Simulation summary

Cr$_{2}$CaBa$_{2}$O$_{6}$ (I4/mmm), neutral vacant oxygen site (next to 1 Cr), 44-atom cell by HSE06 hybrid DFT (remark: doubtful: the moment doesn't fit the electron count, so bands are partly filled on this k-mesh) -> computed widest gap near the Fermi level 1.119 eV, computed gap between filled and empty levels 0.000 eV, net spin moment of the cell 24.5 μB, largest spin moment on one atom 3.368 μB
MoGe$_{5}$N$_{8}$ (Pm), middle pair by HISS -> computed gap between filled and empty levels 1.089 eV, net spin moment of the cell 2 μB, largest spin moment on one atom 1.824 μB
Au$_{6}$PdMg (100) (I4/mmm), 6.0 Å film by r2SCAN meta-GGA -> computed band gap 0.00 eV
CoPt2Ni (P4/mmm), (110) surface, 3.8 Å film by DFT (PBEsol) -> computed band gap 0.00 eV